crystal	space group	functional	remark	mixing energy relative to Zr2Pt2GaAl and Zr2Ir2GaAl in the P-6m2 structure [meV/atom]
AlGaPtIrZr2	Amm2	PET-OMAD-S (machine-learned potential)	-	-4.791
Al2Ga2PtIr3Zr4	Imm2	DFT-PBEsol	doubtful: the cell and its end members may not have kept one structure	-7.321